With HSE06@PBE, we obtain for a (001)-oriented surface of GeSi2 in C2/m (H-passivated thin film, t = 19.2 Å) an electron affinity of 3.43 eV.
Calculations on a neutral v_Si center (site 3 of 3) in GeSi5 in I-4m2 (30-atom supercell, Ge-rich conditions) with MS2 (remark: doubtful: it includes the strain energy of another functional's geometry) yield a formation energy of 4.02 eV.
Calculations on a C_P center in Na4HgP2 in R-3m (substituted fraction x = 1/8) with AM05 (remark: doubtful: it includes the strain energy of another functional's geometry) yield a substitution energy of 4.56 eV.
With HSE06, we obtain for ordered AlP0.25As0.5Sb0.25 in R3m a calculated widest gap near the Fermi level of 1.112 eV and a calculated gap between filled and empty levels of 1.112 eV.
Calculations on a neutral H_i center in B20 CrSi (32-atom supercell) with PBEsol yield a density of states within about 0.4 eV of the Fermi level of 0.956 states/eV per atom, a spin polarisation near the Fermi level of 2.94 % and a largest spin moment on one atom of 0.130 μB.
Calculations on a (010)-oriented surface of PtSi2C2Sn in Imm2 (slab thickness = 8.1 Å) with PBE yield a surface energy of 1.44 J/m2.
Calculations on the (100) surface of Pt2Mo-type VNi2 in Immm (3.8 Å film) with PET-OMAD-S (machine-learned potential) yield a surface energy of 2.86 J/m2.
With WC, we obtain for the (111) surface of Au in Im-3m (17.8 Å film) a density of states within about 0.2 eV of the Fermi level of 0.307 states/eV per atom.
With PBE, we obtain for ordered Sc0.6Al0.4N in C2/m a bulk modulus of 209 GPa.
Calculations on a 2D form of FeSe in P4/nmm (3-layer slab) with LDA (remark: doubtful) yield a cleavage energy of 0.39 J/m2.
Calculations on a sheet of BiSbSeTe2 in R3m (1 layer) with PBE+D3(BJ) (remark: doubtful) yield an electron affinity of 4.68 eV.
With PET-OMat-S (machine-learned potential), we obtain for a (0001)-oriented surface of Te-I (slab thickness = 6.0 Å) a surface energy of 0.18 J/m2.
Calculations on a 2D form of TiSn4S10 with r2SCAN yield an ionization energy of 6.83 eV.
With LDA, we obtain for the (0001) surface of hcp Ni in P63/mmc (11.9 Å film) a work function of 5.51 eV. In the lab, Ni (Fm-3m) shows a work function of 5 eV (approximate value, photoelectric).
With r2SCAN, we obtain for ScInSiGeO7 in P1 (remark: doubtful: it includes the strain energy of another functional's geometry) an energy of mixing from ScInSi2O7 and ScInGe2O7 in the C2 structure of 6.313 meV/atom.
With r2SCAN+rVV10, we obtain for a 2D form of ZrPtS2Se2 in Pm (1L nanosheet) (remark: doubtful) an electron affinity of 5.29 eV.
Calculations on a (100)-oriented surface of SrPtGe3 in I4mm (slab thickness = 9.0 Å) with PET-OMat-S (machine-learned potential) yield a surface energy of 0.66 J/m2.
Calculations on ordered WTaS1.5Te2.5 in P3m1 with r2SCAN yield a density of states within about 0.4 eV of the Fermi level of 0.490 states/eV per atom.
With PBE, we obtain for a (10-10)-oriented surface of GaSe in P63/mmc (slab thickness = 16.3 Å) a calculated band gap of 0.00 eV. As measured, bulk GaSe (phase not stated) has a band gap of 2.09 eV (298 K).
With PBEsol, we obtain for a neutral Cu interstitial in MgZn5O6 in Cm (36-atom cell) a largest shift of a host atom of 1.072 Å.
Calculations on Hg7SeSTe5 in Cm with MACE-MPA-0+D3(BJ) (machine-learned potential) yield a formation energy of -0.11 eV/atom.
Calculations on a 2D form of ordered In0.5Ga0.5S0.5Se0.5 in R3m (1L nanosheet) with PBE+D3 (remark: doubtful) yield an ionization energy of 6.34 eV.
Calculations on a (010)-oriented surface of Ta2O5 in Pmmn (slab thickness = 19.5 Å) with PBEsol yield an ionization energy of 5.64 eV.
With PBE+D3(BJ), we obtain for a 2D form of PbCdTe2 in R3m (1L nanosheet) a formation energy of -0.04 eV/atom.